{"formula": "VNi6Si", "sg": "P4/mmm", "case": "Pt substitutional on Ni (Pt_{Ni}) (next to 8 Ni and 4 Si), Pt doping level: 4.17%", "xc": "WC", "remark": "doubtful: the average over energy may be far from the value at the Fermi level itself, and can even change the other way", "N(E) within ~0.4 eV of E_F [states/eV per atom]": 0.841}
{"formula": "TiAgCuAl9", "sg": "P4mm", "xc": "AM05", "N(E) within ~0.4 eV of E_F [states/eV per atom]": 0.411}
{"formula": "ScHfRuCo", "sg": "F-43m", "case": "Ir substitutional on Co (IrCo), 1 out of 8", "xc": "DFT-LDA", "N(E) within ~0.4 eV of E_F [states/eV per atom]": 0.488, "maximum spin magnetic moment on a single atom [μB]": 0.003}
{"formula": "Cu2SnTe3", "sg": "Cm", "xc": "DFT-LDA", "N(E) within ~0.4 eV of E_F [states/eV per atom]": 0.214}
{"formula": "Sr3In11", "sg": "C2/m", "case": "K substitutional on Sr (KSr) (12-fold site), 1 out of 6", "xc": "HSE", "N(E) within ~0.4 eV of E_F [states/eV per atom]": 0.342}
{"formula": "Zr10Ti2PdIn3", "sg": "Pmm2", "case": "long dopant–dopant distance", "xc": "HSEsol", "N(E) within ~0.4 eV of E_F [states/eV per atom]": 0.842}
{"formula": "La3Cu2Zn7", "sg": "C2/m", "xc": "r2SCAN+SOC", "N(E) within ~0.4 eV of E_F [states/eV per atom]": 0.588}
{"formula": "Ba8Au5Ag", "sg": "I-4", "case": "neutral Ba monovacancy (VBa) (next to 3 Au), 28-atom supercell", "xc": "GGA-PBEsol", "N(E) within ~0.4 eV of E_F [states/eV per atom]": 0.737}
{"formula": "HfZrS3Te", "sg": "P-3m1", "case": "Br substitutional on S (BrS) (site 3 of 3), 1 out of 18", "xc": "r2SCAN+D3(BJ)", "N(E) within ~0.4 eV of E_F [states/eV per atom]": 0.272}
{"formula": "Ta5CN4", "sg": "P-6m2", "case": "B substituting for N (site 2 of 2), 1 in 16", "xc": "r²SCAN", "N(E) within ~0.4 eV of E_F [states/eV per atom]": 0.389}
{"formula": "Sc4Ru3In", "sg": "P4/mmm", "case": "neutral Ru monovacancy (VRu) (site 2 of 3), 32-atom supercell", "xc": "r²SCAN", "N(E) within ~0.4 eV of E_F [states/eV per atom]": 0.468}
{"formula": "TiRhPtPd", "sg": "P-1", "xc": "HSE", "N(E) within ~0.4 eV of E_F [states/eV per atom]": 0.514}
{"formula": "Hf4Zr3C7", "sg": "R3m", "case": "neutral C monovacancy (VC) (site 5 of 7), 42-atom supercell", "xc": "r2SCAN+SOC", "N(E) within ~0.4 eV of E_F [states/eV per atom]": 0.139}
{"formula": "LaLu3Te2SeS", "sg": "Pm", "xc": "DFT-LDA", "N(E) within ~0.4 eV of E_F [states/eV per atom]": 0.423}
{"formula": "Sr4Cu4Sc3AlN4", "sg": "I4mm", "xc": "SOGGA11", "N(E) within ~0.4 eV of E_F [states/eV per atom]": 0.298}
{"formula": "Ca2Rh4AlSi3", "sg": "P-4m2", "case": "neutral Si vacancy (5-fold site), 40-atom cell", "xc": "HSE", "N(E) within ~0.4 eV of E_F [states/eV per atom]": 0.318}
{"formula": "Ba4Ni", "sg": "Fdd2", "case": "neutral Ba self-interstitial (Ba_{i}), 30-atom supercell", "xc": "r²SCAN", "N(E) within ~0.4 eV of E_F [states/eV per atom]": 1.031}
{"formula": "Be17Hf2", "sg": "R-3m", "case": "Ta substitutional on Hf (TaHf), 1 out of 4", "xc": "r2SCAN+SOC", "N(E) within ~0.4 eV of E_F [states/eV per atom]": 0.150}
{"formula": "D022 HfGa3", "sg": "I4/mmm", "xc": "r2SCAN+SOC", "N(E) within ~0.4 eV of E_F [states/eV per atom]": 0.253}
{"formula": "AgMnTiS4", "sg": "Imma", "case": "neutral Mn self-interstitial (Mn_{i}), 28-atom supercell", "xc": "r²SCAN", "N(E) within ~0.4 eV of E_F [states/eV per atom]": 0.340, "spin polarization near the Fermi level [%]": -10.31, "net μ_spin per cell [μB]": 4.852, "maximum spin magnetic moment on a single atom [μB]": 4.104}
{"formula": "ZrMn6AlSn5", "sg": "P-6m2", "case": "Pb substitutional on Sn (PbSn) (site 3 of 4), 1 out of 15", "xc": "DFT-LDA", "N(E) within ~0.4 eV of E_F [states/eV per atom]": 0.742, "spin polarization near the Fermi level [%]": 15.26, "net μ_spin per cell [μB]": 35.27, "maximum spin magnetic moment on a single atom [μB]": 2.061}
{"formula": "WV3Se8", "sg": "Cm", "xc": "r2SCAN+D3(BJ)", "N(E) within ~0.4 eV of E_F [states/eV per atom]": 0.283, "spin polarization near the Fermi level [%]": 1.38, "maximum spin magnetic moment on a single atom [μB]": 1.046}
{"formula": "Au7Cu2", "sg": "P-62m", "case": "neutral Au monovacancy (VAu) (11-fold site), 27-atom supercell", "xc": "HSE", "remark": "doubtful", "N(E) within ~0.4 eV of E_F [states/eV per atom]": 0.264}
{"formula": "Cu3SbS4", "sg": "Pmn21", "case": "Pb substituting for Sb, 1 in 4", "xc": "HSE", "N(E) within ~0.4 eV of E_F [states/eV per atom]": 0.240}
{"formula": "Ag14GaSn", "sg": "Amm2", "case": "neutral Ag vacancy (site 1 of 7), 32-atom cell", "xc": "rVV10", "N(E) within ~0.4 eV of E_F [states/eV per atom]": 0.303}
{"formula": "Mo3CAs", "sg": "Cmcm", "xc": "r2SCAN+D3(BJ)-ATM", "N(E) within ~0.4 eV of E_F [states/eV per atom]": 0.692}
{"formula": "HfWSi", "sg": "Pnma", "case": "Au substituting for Hf, 1 in 8", "xc": "DFT-LDA", "N(E) within ~0.4 eV of E_F [states/eV per atom]": 0.374}
{"formula": "Ca2PtPdSn4", "sg": "Amm2", "case": "neutral Pd vacancy, 32-atom cell", "xc": "HISS", "N(E) within ~0.4 eV of E_F [states/eV per atom]": 0.283}
{"formula": "Ta2NbC3", "sg": "P-3m1", "case": "neutral Nb vacancy, 48-atom cell", "xc": "optB88-vdW", "N(E) within ~0.4 eV of E_F [states/eV per atom]": 0.314}
{"formula": "Pd3Bi3Sb", "sg": "R-3", "xc": "r²SCAN", "N(E) within ~0.4 eV of E_F [states/eV per atom]": 0.455}
{"formula": "Ti3NbGe5Si3", "sg": "P2", "xc": "v2-sregTM", "N(E) within ~0.4 eV of E_F [states/eV per atom]": 0.313}
{"formula": "YCuAl", "sg": "P31m", "case": "Pb substitutional on Al (PbAl), 1 out of 9", "xc": "optB88-vdW", "N(E) within ~0.4 eV of E_F [states/eV per atom]": 0.554}